First-principles data

According to DFT (r2SCAN), rhombohedral Sc6YN7 (R-3m, #166) (remark: doubtful: it includes the strain energy of another functional's geometry) has an enthalpy of formation of -2.2 eV atom⁻¹.
At the SevenNet-0 (machine-learned potential) level, tetragonal KLaZr2O6 (P4/mmm, #123) shows an enthalpy of formation of -3.2 eV atom⁻¹.
According to DFT (PBE), tetragonal Ba2SrSn3O9 (P4/mmm, #123) has an enthalpy of formation of -2.1 eV atom⁻¹.
Measurements on GaSe (phase not stated) find a formation enthalpy of -38.5 kcal/mol (298 K). At the PBE+D3(BJ) level, δ-gallium(II) selenide (P6_3mc, #186) shows an enthalpy of formation of -0.6 eV atom⁻¹.
At the DFT-LDA level, rhombohedral CoNi2Cu2 (R3m, #160) (remark: doubtful: it includes the strain energy of another functional's geometry) shows an enthalpy of formation of 0.0 eV atom⁻¹.
At the revPBE level, Ti6BSi2 (P-62m) (remark: doubtful: it includes the strain energy of another functional's geometry) shows an enthalpy of formation of -0.6 eV atom⁻¹.
At the PW91 level, HfTi2N3 (I4/mmm) (remark: doubtful: it includes the strain energy of another functional's geometry) shows an enthalpy of formation of -1.8 eV atom⁻¹.
At the SCAN level, tetragonal Cs5SrCaP3 (I-4m2, #119) (remark: doubtful: it includes the strain energy of another functional's geometry) shows an enthalpy of formation of -0.6 eV atom⁻¹.
At the PBE+U level, La8Fe4O17 (C2) shows an enthalpy of formation of -3.1 eV atom⁻¹.
According to DFT (PBE), rhombohedral Ga5AlN6 (R3, #146) has an enthalpy of formation of -0.6 eV atom⁻¹.
At the WC level, PdPb2 (I4/mcm) shows an enthalpy of formation of -0.2 eV atom⁻¹.
At the DFT (PBEsol) level, monoclinic Mg4ZrHfO8 (C2/m, #12) shows an enthalpy of formation of -3.1 eV atom⁻¹.
At the DFT (PBE) level, YScIn2O6 (P-3m1) shows an enthalpy of formation of -2.5 eV atom⁻¹.
According to DFT (PBE), SnSi4C5 (P3m1) (remark: doubtful: it includes the strain energy of another functional's geometry) has an enthalpy of formation of 0.1 eV atom⁻¹.
At the MACE-MPA-0 (machine-learned potential) level, hexagonal ThIrGa (P-62m, #189) shows an enthalpy of formation of -0.9 eV atom⁻¹.
At the PET-OMat-S (machine-learned potential) level, cubic MnFe3 (Pm-3m, #221) shows an enthalpy of formation of 0.1 eV atom⁻¹.
According to DFT (PBEsol), tetragonal MnNi3 (P4/mmm, #123) has an enthalpy of formation of 0.0 eV atom⁻¹.
At the LAK level, GeSiCSn (R3m) (remark: doubtful: it includes the strain energy of another functional's geometry) shows an enthalpy of formation of 0.4 eV atom⁻¹.
At the revPBE+D3(BJ) level, trigonal GeSi3C3Sn (P3m1, #156) (remark: doubtful: it includes the strain energy of another functional's geometry) shows an enthalpy of formation of 0.3 eV atom⁻¹.
According to SevenNet-0+D3(BJ) (machine-learned potential), trigonal SrInAs (P3m1, #156) has an enthalpy of formation of -0.7 eV atom⁻¹.
At the PBE+D3 level, monoclinic Cu2Cd3Sn3O8 (C2, #5) (remark: doubtful: it includes the strain energy of another functional's geometry) shows an enthalpy of formation of -1.0 eV atom⁻¹.
According to PET-OMat-S (machine-learned potential), ZnAl2GeN4 (Pm) has an enthalpy of formation of -0.8 eV atom⁻¹.
According to DFT (r2SCAN), orthorhombic CTi2O6 (C222, #21) (remark: doubtful: it includes the strain energy of another functional's geometry) has an enthalpy of formation of -2.5 eV atom⁻¹.
At the SevenNet-0 (machine-learned potential) level, rhombohedral LiCuCl2 (R-3m, #166) shows an enthalpy of formation of -1.1 eV atom⁻¹.
According to DFT (PBEsol), tetragonal Pb2NbSnO6 (P4mm, #99) has an enthalpy of formation of -1.8 eV atom⁻¹.
According to MACE-MPA-0 (machine-learned potential), tetragonal Ge2AlTaO6 (P4/mmm, #123) has an enthalpy of formation of -2.1 eV atom⁻¹.
At the DFT (PBEsol) level, tetragonal PtAl4 (I4/m, #87) shows an enthalpy of formation of -0.4 eV atom⁻¹.
According to DFT (PBE), triclinic AgInSTe (P1, #1) has an enthalpy of formation of -0.3 eV atom⁻¹.
At the DFT (PBEsol) level, ThGa (Pm-3m) shows an enthalpy of formation of -0.4 eV atom⁻¹.
According to DFT (PBE), PrFe6Si6 (P6/mmm) has an enthalpy of formation of -0.4 eV atom⁻¹.
At the DFT (PBEsol) level, Pt3NiAl4 (R3) shows an enthalpy of formation of -1.0 eV atom⁻¹.
At the PET-MAD-S 1.6 (machine-learned potential) level, orthorhombic GeSb2Se2Te2 (Imm2, #44) shows an enthalpy of formation of -0.1 eV atom⁻¹.